Simulation summary

Task: estimate the transition-state theory on optB88-vdW//r²SCAN+rVV10 result for the reaction C4H3S* + H2 → thiophene + H* at a full inhibitor layer of thiophene (bound by thiophene → C4H3S* + ½ H2; 3.9 per nm²) on clean TiN(100) surface (supercell area 1.78 nm², p_gas = 10 Pa) (remark: r2SCAN+rVV10 missed its lab check on layers' densities and losses; other bonds change too).
Answer: lg(r_net / s⁻¹) per site, competing pathways excluded, T = 150 °C -4.1, lg(r_net / s⁻¹) per site, competing pathways excluded, T = 250 °C -2.8, lg(r_net / s⁻¹) per site, competing pathways excluded, T = 350 °C -2.0 and lg(r_net / s⁻¹) per site, competing pathways excluded, T = 450 °C -1.4

Q: What does transition-state theory on optB88-vdW//r²SCAN+rVV10 give for the reaction C3H9OSi* + H* → C3H10OSi at a full inhibitor layer of (dimethylamino)trimethylsilane (bound by SiMe3(NMe2) + H* → SiC3H9* + C2H7N; 3.1 per nm²) on hydroxylated monoclinic HfO2(-111), with 2.3 terminal OH and 2.3 bridging OH per nm² (1.31 nm² cell) (remark: r2SCAN+rVV10 missed its lab check on layers' densities and losses; a lower path may exist; the loss may only thin the layer)?
A: The lg(r_net / s⁻¹) per site, competing pathways excluded, T = 150 °C is -2.9, the lg(r_net / s⁻¹) per site, competing pathways excluded, T = 250 °C is 1.3, the lg(r_net / s⁻¹) per site, competing pathways excluded, T = 350 °C is 4.1 and the lg(r_net / s⁻¹) per site, competing pathways excluded, T = 450 °C is 6.2.

Q: What does transition-state theory on HSE06-D3(BJ)//r²SCAN+rVV10 give for the reaction O-H* + Ru(acac)2(CO)2 → O-Ru(acac)(CO)2* + Hacac (Ru(acac)2(CO)2 = bis(acetylacetonato)dicarbonylruthenium) at a full inhibitor layer of bis(dimethylamino)dimethylsilane (bound by SiMe2(NMe2)2 + H* → SiC4H12N* + C2H7N; 2.1 per nm²) on a-SiO2 slab with 4.1 surface OH per nm² (supercell area 1.45 nm², p_gas = 10 Pa) (remark: not checked against measurements; from a constrained structure, not a true saddle; one patch of a glass that a learned potential made; the slab has a lower form; the top may be a constrained point on the way into the layer; with estimated vibrations)?
A: The lg(r_net / s⁻¹) per site, competing pathways excluded, T = 150 °C is -20.5, the lg(r_net / s⁻¹) per site, competing pathways excluded, T = 250 °C is -17.3 and the lg(r_net / s⁻¹) per site, competing pathways excluded, T = 350 °C is -15.2.

Task: estimate the transition-state theory on optB88-vdW//r²SCAN+rVV10 result for the reaction C4H10N* + H2 → BuNH2 + H* at a full inhibitor layer of butylamine (bound by BuNH2 → C4H10N* + ½ H2; 6.1 per nm²) on clean W(110) surface (supercell area 1.48 nm², p_gas = 10 Pa) (remark: r2SCAN+rVV10 missed its lab check on layers' densities and losses; a higher saddle may lie on the way; the loss may only thin the layer).
Answer: lg(r_net / s⁻¹) per site, competing pathways excluded, T = 150 °C -8.9, lg(r_net / s⁻¹) per site, competing pathways excluded, T = 250 °C -4.6, lg(r_net / s⁻¹) per site, competing pathways excluded, T = 350 °C -2.4 and lg(r_net / s⁻¹) per site, competing pathways excluded, T = 450 °C -1.6

Q: What does transition-state theory on rev-vdW-DF2//r²SCAN+rVV10 give for the reaction [C6H6N]* + HfCl4 → Cl* + [C6H6N]HfCl3* at a full inhibitor layer of aniline (bound by aniline → C6H6N* + ½ H2; 3.7 per nm²) on clean Cu(110) surface (supercell area 1.08 nm², p_gas = 10 Pa) (remark: not checked against measurements; the product can fall back, so it assumes a further step that takes 1 s; the top may be a constrained point on the way into the layer; with estimated vibrations)?
A: The lg(r_net / s⁻¹) per site, competing pathways excluded, T = 150 °C is -8.7, the lg(r_net / s⁻¹) per site, competing pathways excluded, T = 250 °C is -9.4 and the lg(r_net / s⁻¹) per site, competing pathways excluded, T = 350 °C is -9.8.

Task: estimate the transition-state theory on rev-vdW-DF2//r²SCAN+rVV10 result for the reaction TiBr4 → TiBr3* + Br* at a full inhibitor layer of (dimethylamino)trimethylsilane (bound by SiMe3(NMe2) → SiC5H14N* + ½ H2; 1.9 per nm²), less one molecule per cell, on bare Ru(0001) (1.57 nm² cell, gas at 10 Pa) (remark: not checked against measurements; an unconfirmed saddle; other bonds change too; the inhibitors move aside, over an unknown barrier; the product can fall back, so it assumes a further step that takes 1 s; with estimated vibrations).
Answer: lg(r_net / s⁻¹) per site, competing pathways excluded, T = 250 °C -3.1, lg(r_net / s⁻¹) per site, competing pathways excluded, T = 400 °C -2.3 and lg(r_net / s⁻¹) per site, competing pathways excluded, T = 550 °C -1.8